At the r²SCAN+rVV10 level, GeSi₃H₂Br₂ (Pm, monoclinic) shows a theoretical density of 3.02 g/cm3, an energy above the convex hull of competing phases of 92 meV atom⁻¹ and an E_coh per atom of 3.47 eV per atom. According to r²SCAN, NaY2BiS2 (P-3m1) has a theoretical density of 5.11 g/cm3, an energy above the convex hull of competing phases of 64 meV atom⁻¹ and an E_coh per atom of 4.66 eV per atom.